At the r2SCAN level, Sc<sub>4</sub>SbAsSe<sub>2</sub> [P2/m, no. 10] shows a ρλ product along the least favorable axis of 20.0 ×10⁻¹⁶ Ω m².

According to r2SCAN, Li<sub>13</sub>P<sub>4</sub>N<sub>10</sub>Br<sub>3</sub> [Fm-3m, no. 225] has a ∂E<sub>g</sub>/∂p of 61.6 meV/GPa, a computed band gap volume deformation potential of -4.25 eV, a computed slope of the minimum direct gap vs. ln(V/V<sub>0</sub>) of -4.57 eV and a K of 69.0 GPa.